Computed values

Task: estimate the DFT (LDA) result for Y$_{3}$GaAl$_{2}$N$_{6}$ (yttrium gallium aluminum nitride) (P3m1, #156).
Answer: energy of formation -1.4 eV per atom

Q: What does SCAN+rVV10 give for SrCaNBr (R-3m)?
A: The energy of formation is -1.7 eV per atom.

Q: What does DFT-PBEsol give for SrPt2Ga3 (P6/mmm)?
A: The energy of formation is -0.7 eV per atom.

Q: What does RPA@r2SCAN give for wurtzite BeS?
A: The energy of formation is -1.4 eV per atom.
In experiments on BeS (F-43m), the formation enthalpy is -55.8 kcal/mol, or -1.21 eV/atom (298 K).